Computed values

We ran our DFT code (r2SCAN) on aluminum-doped 4H-SiC with a doping concentration of 10^20.35 cm⁻³, grown at 2200 °C and anion share 1 (remark: in holes, at the solubility limit) and found that its base-10 logarithm of the doping limit per cm³ is 20.65.

We ran VASP (PBEsol with hybrid band edges) on SnSe containing 10^19.7 Na atoms/cm³, grown at 440 °C and anion richness 1 (0 = anion-poor, 1 = anion-rich) (remark: in holes, at the solubility limit) and found that its base-10 logarithm of the doping limit per cm³ is 19.90.

We ran VASP (PBEsol) on ZnTe, doped with 10^18.3 cm⁻³ Li, grown at 1000 °C with anion share 0.95 (remark: in holes, at the solubility limit) and found that its base-10 logarithm of the doping limit per cm³ is 20.43.

When a crystal of germanium grown at 900 °C with gallium impurities at a density of 10^19.55 cm⁻³ is calculated with VASP (PBEsol) (remark: in holes, at the solubility limit), the base-10 logarithm of the doping limit per cm³ is 20.96.

When WS2 containing 10^20.55 Ta atoms/cm³, grown at 1100 °C and anion richness 0.3 (0 = anion-poor, 1 = anion-rich) is calculated with HSE06 defect energies with mass action (remark: in holes, at the solubility limit), the base-10 logarithm of the doping limit per cm³ is 20.75.

We ran VASP (PBEsol) on SnS, doped with 10^19.6 cm⁻³ K, grown at 550 °C with anion share 1 (remark: in holes, at the solubility limit) and found that its base-10 logarithm of the doping limit per cm³ is 20.06.

When GaAs containing 10^20.58 Be atoms/cm³, grown at 900 °C and anion richness 0.6 (0 = anion-poor, 1 = anion-rich) is calculated with HSE (33% exact exchange) defect energies in mass action (remark: in holes, at the solubility limit), the base-10 logarithm of the doping limit per cm³ is 20.11.